1. monoclinic H1 Na1 S1 (0 0 1) surface (P2₁/m), film 11.6 angstroms in thickness: r2SCAN+D4 (remark: doubtful: it includes the strain energy of another functional's geometry) surface energy σ 0.26 J m-2
2. WV3S4Te4 (P3m1), I substituting for Te (site 3 of 4), 25% I: LDA density of states within about 0.4 eV of the Fermi energy 0.464 states/eV per atom, DOS spin polarization near EF -21.47 %, net spin magnetisation per cell 1.521 μB, maximum site-projected spin moment 0.839 μB
3. rhombohedral ordered Mg₀.₅Cd₀.₅Se (112̄0) surface (R3m), film 4.3 angstroms in thickness: HSE06@PBE theoretical electronic band gap 3.32 eV
4. WC-type NbN (P-6m2), (11-20) surface, 8.8 Å film: LDA (remark: doubtful: it includes the strain energy of another functional's geometry) surface energy σ 3.40 J m-2
5. rhombohedral ordered In₀.₈Ga₀.₂Sb (R3m): r2SCAN (remark: doubtful) density of states within about 0.2 eV of the Fermi energy 0.023 states/eV per atom
6. monoclinic ordered BaI₀.₂₅Cl₁.₇₅ (Pm), neutral H interstitial defect (Hᵢ), supercell of 24 atoms: PBE+D3 net spin magnetisation per cell 1 μB
7. phenacite-type Ge₃N₄, neutral N self-interstitial (Nᵢ), supercell of 42 atoms: PBEsol0 theoretical maximum bandgap in the neighbourhood of the Fermi energy 3.145 eV, theoretical energy separation between the highest filled and lowest empty states 3.145 eV, net spin magnetisation per cell 1 μB, maximum site-projected spin moment 0.580 μB
8. rhombohedral Cd1 Pb1 S1 Te1 (R3m): r2SCAN theoretical electronic band gap 0.54 eV
9. SiGe (Pnma), (100) surface, 9.8 Å film, hydrogen-capped: HSE06 theoretical electronic band gap 1.38 eV; vs measured: Si0.5Ge0.5 (alloy, amorphous): optical gap 1.45 eV (film, hydrogenated a-Si,Ge:H, about 50 at.% Ge, glow discharge, Tauc plot)
10. TiGeSi (Fdd2), (100) surface, 4.9 Å film: PBEsol surface energy σ 1.41 J m-2
11. rhombohedral C2 Ta1 Ti1 (101̄0) surface (R3̄m), film 5.4 angstroms in thickness: PBEsol workfunction 4.25 eV
12. WMo2C3 (P-6m2): LDA density of states within about 0.4 eV of the Fermi energy 0.200 states/eV per atom
13. cubic Pt3 V1 (1 1 1) surface (Pm3̄m), film 13.6 angstroms in thickness: r2SCAN density of states within about 0.2 eV of the Fermi energy 0.995 states/eV per atom, DOS spin polarization near EF 46.35 %, maximum site-projected spin moment 1.837 μB
14. rhombohedral Be3 Cd1 S1 Se3 (R3m), N dopant on a S site (NS), 1/4 substitution: PBEsol a-axis length 7.372 Å, c 9.248 Å, mean dopant–neighbour distance over the 3 closest atoms 1.658 Å, relative change in mean atomic volume -3.265 %
15. rhombohedral ordered Ge₀.₃₇₅Si₀.₆₂₅ (R3m), Ga dopant on a Ge site (GaGe) (site 3 of 3), 1/12 substitution: PBE a-axis length 3.943 Å, c 38.73 Å, mean dopant–neighbour distance over the 4 closest atoms 2.433 Å, relative change in mean atomic volume 0.194 %
16. LaScTaNbO8 (Cm): PBEsol (remark: doubtful) hole effective mass (harmonic mean over directions) 3.917 m0
17. cubic Cu2 O1 (1 1 1) surface (Pn3̄m), film 7.5 angstroms in thickness: PBE conduction band minimum below the vacuum level 4.33 eV; vs measured: Cu2 O1 (cuprite, Pn-3m): electron affinity 3.1 eV (300 K, approximate value)
18. rhombohedral Ga2 In1 O6 Sc1 (R3): r2SCAN V/N 10.9 A^3/atom
19. Ti2Pt2GeSi (R3m): r2SCAN V/N 17.2 A^3/atom
20. orthorhombic Ge2 Ni1 Pt1 (1 1 0) surface (Pmc2₁), film 12.4 angstroms in thickness: PBE ⟨dNN⟩ 2.410 Å, height difference between the highest and lowest nuclei in the film 11.30 Å, minimum atomic pair distance r_min 2.317 Å
21. orthorhombic Ag2 Na2 O1 Te1 (1 0 0) surface (Cmm2), film 8.2 angstroms in thickness: PBE conduction band minimum below the vacuum level 2.20 eV
22. B3N2P (Cm), (010) surface, 4.0 Å film: PBE density of states within about 0.2 eV of the Fermi energy 0.117 states/eV per atom
23. zinc-blende CdSe, Mn dopant on a Cd site (MnCd), 6.25% Mn doping: PBEsol net spin magnetisation per cell 5.002 μB, maximum site-projected spin moment 4.189 μB
24. monoclinic O4 Ru1 V1 (0 1 0) surface (P2₁/c), film 7.2 angstroms in thickness: r2SCAN (remark: doubtful: it includes the strain energy of another functional's geometry) surface energy σ 1.28 J m-2